DFT results

Tl$_{4}$SbAsBi$_{2}$ [I$\bar{4}$, #82]; WC; density of states within about 0.2 eV of the Fermi energy: 0.178 states/eV per atom
Mg$_{2}$CdNd [Fm$\bar{3}$m, #225]; HSE12; bulk modulus K: 99 GPa
Sc2Sn [P63/mmc]; SevenNet-l3i5 (machine-learned potential); bulk modulus K: 64 GPa
trititanium aluminide [I4/mmm, #139]; r2SCAN meta-GGA (remark: without LO-TO splitting); ω$_{max}$(Γ): 331 cm-1
CaZnBr2 [R-3m]; DFT (PBEsol); orientationally averaged effective hole mass (harmonic average): 1.382 mₑ; polycrystalline shear modulus in the Voigt-Reuss-Hill approximation: 4.26 GPa; E$_{Hill}$: 10.74 GPa; elastic stiffness c11: 23.49 GPa; elastic stiffness c12: 5.30 GPa
monoclinic InGaAl2Sb3As [Cm]; BEEF-vdW; bulk modulus K: 46 GPa
Ti$_{4}$InC$_{2}$Se [P$\bar{6}$m2, #187]; DFT-LDA; enthalpy of formation: -1.02 eV atom⁻¹
InGaAlAs$_{3}$ [P3m1, #156], +3% uniaxial strain along [0001]; HSE06 hybrid DFT; calculated bandgap: 0.81 eV
TiPtSTe$_{3}$ [Pm, #6]; HSE12s; density of states within about 0.2 eV of the Fermi energy: 0.085 states/eV per atom
ZrIn3 [I4/mmm], +2.4% biaxial strain in the (001) plane; PET-MAD-S 1.6 (machine-learned potential) (remark: without LO-TO splitting); ω$_{max}$(Γ): 166 cm-1
Sn$_{6}$SiS$_{2}$O$_{6}$ [R3m, #160]; r²SCAN+rVV10; mean atomic volume: 20.7 A^3/atom
Ca2Mg3Zn [R-3m]; DFT (PBEsol); out-of-plane (c-axis) ρλ product: 11.25 10⁻¹⁶ Ω m²
TiZn$_{2}$Al [P4/mmm, #123]; OFR2; calculated bandgap: 0.00 eV
ScTiN$_{2}$ [R$\bar{3}$m, #166]; r2SCAN meta-GGA (remark: without LO-TO splitting); ω$_{max}$(Γ): 637 cm-1
PtAsS [Pmn2$_{1}$, #31]; BEEF-vdW; mean atomic volume: 19.3 A^3/atom
SrZn2P [I-4m2]; DFT (PBEsol); density of states within about 0.2 eV of the Fermi energy: 0.340 states/eV per atom; mean carrier speed at the Fermi energy: 5.691 10⁵ m/s; polycrystalline shear modulus in the Voigt-Reuss-Hill approximation: 23.72 GPa; E$_{Hill}$: 62.61 GPa; elastic stiffness c11: 89.54 GPa; elastic stiffness c12: 46.59 GPa